Calculated properties

compound	symmetry	method	E<sub>f</sub> [eV/atom]
CaCeAg<sub>2</sub>Br<sub>8</sub>	P2/m, no. 10	r2SCAN+rVV10	-1.42
ZrMn<sub>6</sub>GaSn<sub>5</sub>	P-6m2, no. 187	DFT-r2SCAN	-0.16
K<sub>3</sub>Cu<sub>2</sub>NiF<sub>9</sub>	C2, no. 5	r2SCAN+U	-2.49
LaRhSn	Pnma, no. 62	DFT-r2SCAN	-0.93
Gd4Si2O7Se3	I41/amd	DFT-r2SCAN	-3.06
V<sub>3</sub>Co<sub>5</sub>	Cmmm, no. 65	DFT-r2SCAN	-0.05
C<sub>4</sub>H<sub>4</sub>Cl<sub>4</sub>O<sub>3</sub>	P2<sub>1</sub>/c, no. 14	r2SCAN+rVV10	-0.39
K<sub>2</sub>CuBr<sub>5</sub>	I4mm, no. 107	r2SCAN+rVV10	-1.12
NaCrZr<sub>2</sub>F<sub>11</sub>	C2/m, no. 12	r2SCAN+U	-3.66
Hf<sub>4</sub>InC<sub>2</sub>Te	P-6m2, no. 187	DFT-r2SCAN	-0.85
Au4InBi	F-43m	DFT-r2SCAN	-0.01
Cs3Rb2Br5	C2/m	r2SCAN+rVV10	-2.00
CsSrHoCl6	P312	r2SCAN+rVV10	-2.69
ScHfPd2	P4/mmm	DFT-r2SCAN	-0.75
TiNiRhCu	Pmmm, no. 47	DFT-r2SCAN	-0.49
TlVAsO<sub>6</sub>	C2, no. 5	DFT-r2SCAN	-1.62
Y<sub>2</sub>CuInS<sub>4</sub>	Cmcm, no. 63	DFT-r2SCAN	-1.63
FeGa<sub>2</sub>Se<sub>3</sub>S	P1, no. 1	DFT-r2SCAN	-0.64
MnIn<sub>2</sub>Zr<sub>2</sub>S<sub>6</sub>	C2/m, no. 12	DFT-r2SCAN	-1.27
Ca<sub>3</sub>Pt<sub>2</sub>Al<sub>2</sub>	Pbcm, no. 57	DFT-r2SCAN	-0.90
Mg<sub>15</sub>Sb	P-6m2, no. 187	DFT-r2SCAN	-0.03
Bi2NiZrO6	P21/c	r2SCAN+U	-2.01
Y4ScAg5	P4/mmm	DFT-r2SCAN	-0.31
BaGa<sub>2</sub>Sn	Pnma, no. 62	DFT-r2SCAN	-0.51